Computed values

CuF3 (Fd-3m, cubic) was studied in r2SCAN+U, where its incompressibility equals 62 GPa.
OsCl3 (P63/mcm) was studied in r2SCAN+rVV10, where its incompressibility equals 23 GPa.
Within r2SCAN, Na2MoO4 (Pnma, orthorhombic) is found to have an incompressibility of 35 GPa.
La12OCl34 (P-1, triclinic) was studied in r2SCAN, where its incompressibility equals 33 GPa.
CoOs3Si4 (Im-3m, cubic) was studied in r2SCAN, where its incompressibility equals 287 GPa.
Within r2SCAN, GaRhO3 (P63/mmc) is found to have an incompressibility of 233 GPa.
RePt2 (P-3m1, trigonal) was studied in r2SCAN+rVV10, where its incompressibility equals 321 GPa.
ThHfZrN4 (Cmc21, orthorhombic) was studied in r2SCAN, where its incompressibility equals 217 GPa.
Within r2SCAN, double perovskite Sr2AlTaO6 (Fm-3m, cubic) is found to have an incompressibility of 189 GPa.
Within r2SCAN, Hf5Co2Ni10 (Imm2, orthorhombic) is found to have an incompressibility of 178 GPa.
Within r2SCAN, PrNiGa (Pnma) is found to have an incompressibility of 83 GPa.
Within r2SCAN+rVV10, MgAl4As4Te (Pmn21) is found to have an incompressibility of 67 GPa.
TmHfN2 (R-3m, rhombohedral) was studied in PBEsol, where its incompressibility equals 237 GPa.
Ag3Sn (Amm2, orthorhombic) was studied in r2SCAN, where its incompressibility equals 86 GPa.
Within r2SCAN+rVV10, OsInGa2 (P-421m, tetragonal) is found to have an incompressibility of 129 GPa.
Within r2SCAN, YSc2AlO6 (Cmc21) is found to have an incompressibility of 158 GPa.
Hf2Ti5Al13 (P4/mmm, tetragonal) was studied in r2SCAN, where its incompressibility equals 114 GPa.
Within r2SCAN, LiSr2Zn2GaN4 (P21, monoclinic) is found to have an incompressibility of 109 GPa.
TaOsIrZn (P42/mmc) was studied in r2SCAN, where its incompressibility equals 278 GPa.
Within r2SCAN+U, HgV2O6 (C2/m, monoclinic) is found to have an incompressibility of 33 GPa.
RbTmHfSe4 (P-1, triclinic) was studied in r2SCAN+rVV10, where its incompressibility equals 31 GPa.
CdAl2SiAs4 (I-4, tetragonal) was studied in r2SCAN+rVV10, where its incompressibility equals 74 GPa.
Within r2SCAN+rVV10, Be2SnSiAs4 (P2221, orthorhombic) is found to have an incompressibility of 77 GPa.
PbSn3O8 (Cmmm) was studied in r2SCAN+rVV10, where its incompressibility equals 196 GPa.
GaIrV2O8 (Pnnm, orthorhombic) was studied in r2SCAN+U, where its incompressibility equals 112 GPa.
Within r2SCAN, Cs12Ag5BiCuTa5Te24 (F222, orthorhombic) is found to have an incompressibility of 12 GPa.
MnZn5In11AlSn6Sb24 (P1, triclinic) was studied in r2SCAN, where its incompressibility equals 46 GPa.
Ca2CuGa2P3 (P-6m2) was studied in r2SCAN, where its incompressibility equals 74 GPa.
NiTiTeO6 (P-31c) was studied in r2SCAN+U, where its incompressibility equals 150 GPa.
Within r2SCAN+rVV10, Cs5Sc4O8 (Cmmm) is found to have an incompressibility of 12 GPa.
Se2S7 (P31) was studied in r2SCAN+rVV10, where its incompressibility equals 10 GPa.
Within r2SCAN, Fe3Al2CO2 (P-3m1, trigonal) is found to have an incompressibility of 171 GPa.